Formula & Space group & Functional & Volumetric mass density [g/cm³] & Energy relative to competing phases [meV per atom] & Cohesive energy [eV atom⁻¹] \\
\hline
Ba₂Mn₂CuAlAs₄ & P4̄m2, tetragonal & r²SCAN & 5.66 & 7 & 3.85 \\